{"formula": "ScZrFeCo", "sg": "P4mm", "xc": "r2SCAN", "electrons per atom (filled shells, Co 3d)": 7.8, "band centre from the Fermi level (filled shells, Co 3d) [eV]": -2.07}
{"formula": "Lu2Nb2O7", "sg": "Fd-3m", "xc": "r2SCAN", "volume [Å³ per atom]": 12.1}